cubic BaCo4GeO7 (F-43m, no. 216) by r²SCAN+U => ΔHf -1.68 eV per atom
tetragonal LaIrPtSnGe (P4/nmm, no. 129) by DFT (PBE) => D_calc 11.47 g cm⁻³, energy relative to competing phases -26 meV/atom, atomisation energy per atom 5.67 eV per atom, Fermi-level density of states 0.42 per eV per atom
tetragonal lithium borofluoride (I-4, no. 82) by r2SCAN meta-GGA => D_calc 1.76 g cm⁻³, energy relative to competing phases 14 meV/atom; vs observed: LiBF4 (P3121): density 1.967 g/cm³
orthorhombic barium metaborate (P212121, no. 19) by DD-r²SCANH with spin-orbit coupling => DD-r2SCANH minimum direct gap minus fundamental gap 0.02 eV
tetragonal KNa2CrF6 (P4mm, no. 99) by r²SCAN+U => calculated bandgap energy 2.47 eV
tetragonal TlTaO4 (I41/a, no. 88) by HSE06 hybrid DFT => net spin moment 0.00 μ_B/atom
MgHf2Hg3 (P4/mmm) by r2SCAN meta-GGA => bulk modulus B 96 GPa
Na5SbO5 (C2/m) by r2SCAN meta-GGA => ΔHf -1.70 eV per atom
tetragonal Lu2Mn3FeB4 (P42/mcm, no. 132) by r2SCAN meta-GGA => ΔHf -0.42 eV per atom
orthorhombic Cr3F7 (Cmcm, no. 63) by r²SCAN+U => largest atomic magnetic moment 3.00 μB, spontaneous magnetization 0.00 T, ferromagnetic stabilization energy relative to the lowest competing magnetic order -48 meV per magnetic atom
rhombohedral Mg19Al6O28 (R-3m, no. 166) by r²SCANh => net spin moment 0.00 μ_B/atom
tetragonal La2MgCo6 (I41/amd, no. 141) by DFT (PBE) => volume 15.6 Å³ per atom
cubic Sc3SiN (Pm-3m, no. 221) by DFT (PBE) => ΔHf -1.12 eV per atom
tetragonal ZrWCo4Ga2 (P4/mmm, no. 123) by r2SCAN meta-GGA => net spin moment 0.50 μ_B/atom
trigonal Li3Sc3C2Cl4 (P-3m1, no. 164) by HSE06 hybrid DFT => calculated bandgap energy 1.54 eV
orthorhombic LiCo2O4 (Imma, no. 74) by r²SCAN+U => D_calc 4.86 g cm⁻³